Computed values

Within transition-state theory on optB88-vdW//r²SCAN+rVV10 (no better than guessing on published processes), the initial uptake of tetrakis(dimethylamido)hafnium after the inhibitor C6H6 (100 Pa; a layer with a one-molecule gap in each cell wherever it stays) on bare W(110) versus amorphous HfO2 with 6.7 OH per nm² (precursor at 10 Pa) (remark: r2SCAN+rVV10 missed its lab check on sticking probabilities; first steps on ideal surfaces, not a film's selectivity; one patch of a glass that a learned potential made; this approach missed its lab check on selectivity; uptake on W(110) is rough) is found to have a log10[uptake rate on W(110) / uptake rate on HfO<sub>2</sub>] at 150 °C of -2.4, a log10[uptake rate on W(110) / uptake rate on HfO<sub>2</sub>] at 250 °C of -4.0 and a log10[uptake rate on W(110) / uptake rate on HfO<sub>2</sub>] at 350 °C of -5.0.